crystal	symmetry	case	experiment	functional	remark	result
Sr2PdCuAs2	P-6m2	(11-20) surface, 4.2 Å film	-	MACE-MPA-0 (machine-learned potential)	-	surface energy 0.83 J m⁻²
Hf$_4$Zr$_2$CN$_5$(010) slab	C2/m	d$_{slab}$ = 14.5 Å	-	DFT-PBEsol	-	surface energy 3.01 J m⁻²
TiVC	I-4m2	(100) surface, 8.2 Å film	-	DFT-HSE06	-	calculated energy band gap 0.00 eV
Na$_5$Cl$_4$Br(010) slab	C2/m	d$_{slab}$ = 4.0 Å	-	DFT-r2SCAN	-	electron affinity (EA) 1.57 eV
CsRbTlSb	Imm2	(100) surface, 6.9 Å film	-	MS-B86bl	-	workfunction 2.29 eV
Ba$_4$H$_4$Se$_4$I$_3$Br	Cm	-	-	DFT-HSE06	doubtful: it includes the strain energy of another functional's geometry	mixing energy relative to BaHSeI and BaHSeBr in the P63mc structure 2.367 meV per atom
MgTl2Cl4	C2/m	(010) surface, 9.5 Å film	-	DFT-PBEsol	-	IP 6.49 eV
V$_{12}$Al$_3$Ge	Pmmm	substitutional Ga on the Al site (site 2 of 2), 1 out of 6	-	r2SCAN-L	-	density of states N(E) averaged over approximately E$_F$ ± 0.4 eV 1.352 states/eV per atom
WPd$_4$	R-3m	neutral C interstitial, pure-element reservoirs, 35-atom supercell	-	DFT-r2SCAN	-	formation energy E$_f$ 1.05 eV
IrGe$_4$(001) slab	Ccce	d$_{slab}$ = 5.7 Å	-	PET-MAD-S 1.6 (machine-learned potential)	-	surface energy 1.13 J m⁻²
Na4NiPtSe4	Cm	-	-	DFT (LDA)	-	mixing energy relative to Na$_2$PtSe$_2$ and Na$_2$NiSe$_2$ in the Cmc21 structure 7.304 meV per atom
HfNi$_2$Si$_2$	I4/mmm	substitutional Cd on the Hf site, 1 out of 5	-	OFR2	-	density of states N(E) averaged over approximately E$_F$ ± 0.4 eV 0.519 states/eV per atom
In$_3$GaP$_2$As$_2$	Fmm2	neutral Ga interstitial, pure-element reservoirs, 32-atom supercell	-	DFT-PBEsol	-	formation energy E$_f$ 2.26 eV
CaMgIn(100) slab	P4/nmm	d$_{slab}$ = 4.4 Å	-	DFT-PBEsol	-	surface energy 0.77 J m⁻²
TiSn3S7Se	R3m	neutral S vacancy (site 1 of 3), 24-atom cell	-	DFT-HSE06	-	calculated max. energy gap near E$_F$ 0.595 eV; calculated gap between the highest occupied and lowest unoccupied levels 0.595 eV
CaFeNiAs2	I-4m2	-	-	PBEsol+SOC	not the ground state	density of states N(E) averaged over approximately E$_F$ ± 0.2 eV 0.629 states/eV per atom; largest local magnetic moment (spin contribution) 1.683 μB; highest atom-resolved orbital moment m$_L$ in absolute value 0.051 μB
Ta2BSe2	R-3m	-	-	HISS	-	density of states N(E) averaged over approximately E$_F$ ± 0.2 eV 0.231 states/eV per atom
CaCuSn	P4/nmm	-	-	DFT-HSE06	-	density of states N(E) averaged over approximately E$_F$ ± 0.4 eV 0.392 states/eV per atom
scheelite-type zirconium germanate	-	substitutional Si on the O site, doped with 12.5% silicon	-	DFT-PBEsol	-	calculated max. energy gap near E$_F$ 2.097 eV; calculated gap between the highest occupied and lowest unoccupied levels 2.097 eV
ScZnIn$_2$	-	(001)-oriented film, t$_{film}$ ≈ 7 Å, surface ∥ parent {0001}_hex, Ga replacing the outermost In	-	DFT-HSE06	-	workfunction 3.75 eV
UCo3	C2/m	Fe substituting for Co (site 1 of 3), 1 in 27	-	DFT-r2SCAN	-	density of states N(E) averaged over approximately E$_F$ ± 0.4 eV 1.458 states/eV per atom
TiIrGe	P-62c	neutral vacancy on the Ti sublattice, pure-element reservoirs, 36-atom supercell	-	PET-MAD-S 1.6 (machine-learned potential)	-	formation energy E$_f$ 3.58 eV
MgCrF$_6$	P312	neutral F interstitial, pure-element reservoirs, 24-atom supercell	-	DFT-HSE06	doubtful: it includes the strain energy of another functional's geometry	formation energy E$_f$ 2.14 eV
HfZr$_4$MoN$_6$	P3m1	substitutional W on the Zr site (site 1 of 4), 1 out of 16	-	r2SCAN+SOC	-	density of states N(E) averaged over approximately E$_F$ ± 0.4 eV 0.327 states/eV per atom
beryllia	Pm-3n	substitutional F on the O site, 1 out of 24	undoped BeO (P63mc): band gap 10.6 eV	DFT-HSE06	-	calculated max. energy gap near E$_F$ 6.636 eV; calculated gap between the highest occupied and lowest unoccupied levels 0.000 eV
BaLaO	P4/nmm	neutral vacancy on the O sublattice, calculated in a cell of 24 atoms	-	DFT-r2SCAN	-	density of states N(E) averaged over approximately E$_F$ ± 0.4 eV 1.193 states/eV per atom
titania(B)	C2/m	substitutional Bi on the Ti site (5-fold site), 1 out of 12	-	DFT-HSE06	-	substitutional energy 8.72 eV
wurtzite MgSe	P63mc	Cr substituting for Mg, 1 in 24	-	PBEsol+DMFT	-	highest long-lived on-site d-electron moment in the paramagnetic (PM) phase 3.940 μB; max. d-shell μ$_{inst}$ 3.995 μB
Hf$_3$SnSSe$_7$	P3m1	-	-	DSH	-	calculated max. energy gap near E$_F$ 1.361 eV; calculated gap between the highest occupied and lowest unoccupied levels 1.361 eV
pyrite-type platinum pernitride(001) slab	-	d$_{slab}$ = 7.2 Å	-	DFT-PBEsol	-	workfunction 5.07 eV
NiAg$_5$Cu$_6$Sn$_4$	Pm	neutral vacancy on the Ag sublattice (site 4 of 5), calculated in a cell of 32 atoms	-	DFT (LDA)	-	density of states N(E) averaged over approximately E$_F$ ± 0.4 eV 0.337 states/eV per atom
Eu$_2$H$_3$Br(11-20) slab	P-3m1	d$_{slab}$ = 5.9 Å	-	DFT-HSE06	-	calculated energy band gap 1.68 eV